Calculations on a sheet of Sn4S5Se3 (+2.4% biaxial strain in its plane) with HSE06@PBE (remark: doubtful) yield an ionisation energy of 6.8 eV.
With PBE, we obtain for a 2D sheet of In1 Sb1 Se3 (lattice parameters set to BiSbSe₃ values) (remark: doubtful) an ionisation energy of 5.2 eV.
With TPSS, we obtain for a 2D sheet of Bi1 Sb1 Te3 (εyy = +1.5%, other strain components zero, y in-plane and ⊥ shortest lattice vector) an ionisation energy of 5.2 eV.
With HSE06, we obtain for a 2D sheet of La2 O1 Se2 an ionisation energy of 5.2 eV.
Calculations on a 2D sheet of Mo1 S1 Se1 with PBE yield an ionisation energy of 5.6 eV.
Calculations on a sheet of PbO (+3% biaxial strain in its plane) with r2SCAN+rVV10+SOC yield an ionisation energy of 4.9 eV.
With PBEsol, we obtain for a 2D sheet of Mo1 Se2 (lattice parameters set to MoS₂ values) an ionisation energy of 5.2 eV.
With HSE06@PBE, we obtain for a sheet of Sb2Te3 (+4% uniaxial strain in its plane, at right angles to a shortest lattice vector) an ionisation energy of 4.9 eV.